compound	space group	theory	bulk modulus B0 [GPa]
TeGeO4	No. 65	SevenNet-l3i5 (machine-learned potential)	179